ThFeAl [I41md] | r2SCAN | net spin moment: 0.00 μ_B/atom
NiThSe [P63/mmc] | r2SCAN | net spin moment: 0.00 μ_B/atom
Cs4Ge5Si4 [I4mm] | r2SCAN | net spin moment: 0.00 μ_B/atom
Cs2SrBi3 [P63/mmc] | PBE | net spin moment: 0.00 μ_B/atom
Na2Pt2SnSi [P21] | r2SCAN | net spin moment: 0.00 μ_B/atom
TiPt2Zn [I4/mmm] | r2SCAN | net spin moment: 0.00 μ_B/atom
Rb2Li2SnO4 [P-1] | HSE06 | net spin moment: 0.00 μ_B/atom
KSbSe2 [C2/c] | PBE | net spin moment: 0.00 μ_B/atom
hexagonal CsAlF4 | PBE | net spin moment: 0.00 μ_B/atom
Cs3Tl2Cl5 [I4/m] | r²SCAN+rVV10 | net spin moment: 0.00 μ_B/atom
ZnCN2 [I-42d] | r²SCAN+D4 | net spin moment: 0.00 μ_B/atom
K2NiF5 [Cmc21] | r²SCAN+U (remark: the magnetic order is undecided) | net spin moment: 0.12 μ_B/atom
SrMg2Si2 [I4/mmm] | r2SCAN | net spin moment: 0.00 μ_B/atom
Cs2ScAlS4 [I-4] | r²SCAN+rVV10 | net spin moment: 0.00 μ_B/atom
CdPo [F-43m] | r2SCAN | net spin moment: 0.00 μ_B/atom
HgSe2 [C2/m] | optB86b-vdW | net spin moment: 0.00 μ_B/atom
YInCl4 [C2/c] | r²SCAN+rVV10 | net spin moment: 0.00 μ_B/atom
NaGaSe2S2 [P1] | r²SCAN+rVV10 | net spin moment: 0.00 μ_B/atom
Cs2CoMoCl6 [P2/c] | r²SCAN+U+rVV10 | net spin moment: 0.00 μ_B/atom
Li4SnS4 [P42/nmc] | r2SCAN | net spin moment: 0.00 μ_B/atom
SrCu2Ga [R-3m] | PBE | net spin moment: 0.00 μ_B/atom
RbCaAs [F-43m] | r²SCAN+rVV10 | net spin moment: 0.00 μ_B/atom
Li2NiFe2O5 [C2/c] | r²SCAN+U | net spin moment: 0.00 μ_B/atom
NaFe3O2N2 [Pc] | r2SCAN | net spin moment: 0.00 μ_B/atom
LaMnGe3 [I4mm] | r2SCAN (remark: the magnetic order is undecided) | net spin moment: 0.00 μ_B/atom
Co2MnS6 [P21/c] | PBE | net spin moment: 0.11 μ_B/atom
NaYIn2F6 [Fm-3m] | r2SCAN | net spin moment: 0.00 μ_B/atom
Li2Cl3 [C2/m] | r2SCAN | net spin moment: 0.00 μ_B/atom
Rb2CuO2 [Immm] | r2SCAN | net spin moment: 0.00 μ_B/atom
NH4VHCl2 [P21/m] | r²SCAN+rVV10 | net spin moment: 0.00 μ_B/atom
Cs2NiRhO6 [C2/c] | r²SCAN+U | net spin moment: 0.00 μ_B/atom
HgCdTe2 [P212121] | r²SCAN+rVV10 | net spin moment: 0.00 μ_B/atom